DFT results

Formula  Space group  System  Theory  Sn isomer shift relative to CaSnO3 or SnO2 [mm/s]  Mössbauer quadrupole splitting of tin [mm/s]  Electric field gradient V_zz at Sn [×10²¹ V/m²]  EFG asymmetry parameter η at the Sn site
Tl2MnSnSe4  I-42m  119Sn Mössbauer spectrum  r2SCAN+rVV10  1.60  0.22  -2.69  0.01
MnRuRhSn  F-43m  119Sn Mössbauer spectrum  r2SCAN meta-GGA  1.25  -0.07  0.84  0.00
Nb3Mo3AlSn  R3  119Sn Mössbauer spectrum  r2SCAN meta-GGA  1.39  -0.06  0.68  0.00
YAgSnS3  Pnma  119Sn Mössbauer spectrum  r2SCAN meta-GGA  3.53  0.93  -11.1  0.20
CeRh2Sn  Amm2  119Sn Mössbauer spectrum  r2SCAN meta-GGA  1.57  -0.94  10.7  0.57
YNi4Sn2  I4/mcm  119Sn Mössbauer spectrum  r2SCAN meta-GGA  1.41  -0.87  10.4  0.31
Ca2Zn6Sn3  P-62m  119Sn Mössbauer spectrum  r2SCAN meta-GGA  1.81  0.54  -6.02  0.75
Sn(BF4)I  C2/m  119Sn Mössbauer spectrum  r2SCAN+rVV10  4.00  -1.81  19.6  0.85